DFT results

At the DFT (PBEsol) level, the (010) surface of InSb3Se6 (space group P21/m) (4.1 Å film) shows a surface energy γ of 0.20 J/m².
At the EAM (force field) level, the AlCo$_2$Zr$_2$(010) surface (space group Immm) (film thickness 7.8 Å) shows a surface energy γ of 1.56 J/m².
According to r2SCAN meta-GGA, the In$_4$Ni$_3$(110) surface (space group C2/m) (film thickness 7.8 Å) has a surface energy γ of 1.14 J/m².
According to MACE-MPA-0 (machine-learned potential), the lanthanum titanium trioxide(001) surface (space group C2/m) (film thickness 11.7 Å) has a surface energy γ of 0.89 J/m².
According to DFT (PBEsol), the (110) surface of Nb5V (space group C2/m) (12.2 Å film) has a surface energy γ of 2.63 J/m².
According to r2SCAN meta-GGA, the CoCu$_2$Ni(11-20) surface (space group P-6m2) (film thickness 3.7 Å) has a surface energy γ of 2.14 J/m².
According to r2SCAN+D3(BJ), the B$_4$CaNb(11-20) surface (space group P6/mmm) (film thickness 4.6 Å) has a surface energy γ of 2.87 J/m².
According to PBEsol+SOC, the (11-20) surface of Fe3Ga2 (space group R-3m) (4.0 Å film) has a surface energy γ of 1.91 J/m².
At the WC level, the AlCa$_6$Zn(100) surface (space group I4/mmm) (film thickness 5.3 Å) (remark: doubtful: it includes the strain energy of another functional's geometry) shows a surface energy γ of 0.76 J/m².
At the r2SCAN meta-GGA level, the (11-20) surface of PbSnSSe (space group R3m) (8.4 Å film) (remark: doubtful: the cells may differ in a second way, such as a distortion that only some of them made, so their differences needn't come from the stated change) shows a surface energy γ of 0.18 J/m².
At the BLYP level, the (11-20) surface of W2RuIr4Cu (space group P3m1) (6.8 Å film) (remark: doubtful: it includes the strain energy of another functional's geometry) shows a surface energy γ of 2.50 J/m².
At the r2SCAN meta-GGA level, the CGaHf$_2$(11-20) surface (space group R-3m) (film thickness 9.8 Å) shows a surface energy γ of 2.52 J/m².